Calculated properties

Within DFT (r2SCAN), B at the Ga position paired with In at the Ga position (B<sub>Ga</sub>–In<sub>Ga</sub>) in gallium nitride (charge 0, atom: In with 4 N at 2.10 to 2.14 Å, part of the defect) is found to have a ground-state q<sub>Bader</sub>(In) of 1.54 e.

A Ga atom (bonded to 4 O at 1.84 to 1.90 Å) (the lower in coupling of 2 such) in amorphous InGaO_x (In/Ga = 1/2) (defect-free, quenched sample 4) was studied in r2SCAN with semicore states (remark: such values missed their lab check; a learned potential made the glass), where its quadrupole interaction constant C_Q of the ⁷¹Ga nucleus equals -21.4 MHz.

Within binary-encounter-Bethe (BEB) theory on G0W0 levels//ωB97X-D3(BJ), gaseous S(NEtMe)2 (name: bis(ethylmethylamido)sulfur) (remark: this method missed its lab check) is found to have a maximum total electron-impact ionization cross section of 26.9 Å².

Be at the Li position (Be<sub>Li</sub>) in ferroelectric lithium tantalate [R3c, rhombohedral] was studied in DD-RSH-CAM, where its shortest Be–O bond length, q = +1 equals 1.63 angstrom, its off-center displacement of Be (charge state +1) equals 0.54 angstrom, its shortest Be–O bond length, q = 0 equals 1.59 angstrom and its off-center displacement of Be (charge state 0) equals 0.56 angstrom.

The band of the Si-O stretch of OH bonded to Si (mixed with the motion of the slab's own bonds; the higher in wavenumber of 2 such; 2 modes per cell) at the reacting site before the step O-HfCl3* + HCOOH → O-HfCl2(O2CH)* + HCl (earlier: HfCl4 binds at O-H and loses Cl as HCl) on α-cristobalite SiO<sub>2</sub>(101) surface with 4.9 single silanol groups per nm² (1.6 nm² cell) was studied in DFT (PBEsol) (remark: not checked against measurements), where its surface-normal component of the infrared intensity per cell equals 4.5 km/mol.

Diffusion of interstitial Fe in hafnon (hafnium silicate) (path: the lowest for long-range travel along one line, charge 0) was studied in hybrid DFT (HSE06) (remark: not checked against measurements), where its migration energy ΔE<sub>m</sub> equals 0.40 eV and its ΔV<sub>m</sub> (> 0 if the migration barrier rises under compression) equals 1.5 Å³.

One CO molecule in amorphous GeS2 (at one cell's bottleneck, centred 2.52 Å from the nearest atom of the undisturbed glass, closest contact C to S 2.91 Å) was studied in r2SCAN+rVV10 (remark: a learned potential made the glass; one of the path's saddles is unconfirmed, so the barrier may be too low), where its hopping distance for the barrier crossing equals 4.7 angstrom, its max. net displacement of a matrix atom in the diffusion jump equals 1.2 angstrom, its E<sub>TS</sub> − E(shallower site) for that single hop at coarser settings equals 0.24 eV and its single-jump E<sub>a</sub> from the more stable side (coarser settings) equals 0.38 eV.

An O atom (bonded to 3 In and 1 Ga; 1.79 Å from the defect) at an O vacancy (charge +2; the missing O was bonded to 4 In; nearest metals In at 2.1 Å, In at 2.2 Å, In at 2.4 Å, In at 2.7 Å and In at 3.2 Å) in amorphous InGaO_x (In/Ga = 2/1) was studied in LAK on r2SCAN geometries (remark: such values missed their lab check; a learned potential made the glass), where its ¹⁷O quadrupole coupling C_Q (eQV_zz/h) equals 2.13 MHz.